tetragonal Hg3S2SnTe2 (P4/mmm, #123) | PET-OMat-S (machine-learned potential) | C44 14.05 GPa | Poisson's ratio (Voigt–Reuss–Hill average) 0.354 | longitudinal sound velocity vl (polycrystalline) 2.901 km/s | isotropic aggregate VS 1.379 km/s | Debye temperature derived from elastic moduli 154.7 K
trigonal Al6As5P (P3m1, #156) | PET-OMat-S (machine-learned potential) | K0 70 GPa
rhombohedral ordered In0.5GaAl0.5O3 (R3, #146) | DFT (PBE) | unit cell dimension a 5.143 Å | c lattice constant 13.65 Å | density 6.009 g/cc | average nearest-neighbor distance 1.953 Å | shortest bond length from Ga to its first coordination sphere 1.949 Å | maximum first-shell Ga–neighbour separation r_max 2.129 Å
delta′-NNb | DFT (r2SCAN) (remark: without LO-TO splitting) | highest Γ-point phonon frequency 664 1/cm